Calculated properties

| formula | space group | theory | result |
|---|---|---|---|
| SrIn2S4 | I422 | PET-MAD-S 1.6 (machine-learned potential) | incompressibility 35 GPa |
| FeCoAl2 | P4/mmm | DFT-PBEsol | polycrystalline longitudinal sound velocity 7.508 km s⁻¹; speed of sound (shear waves, polycrystal) 4.349 km s⁻¹; Debye temperature from elastic constants 639.1 K |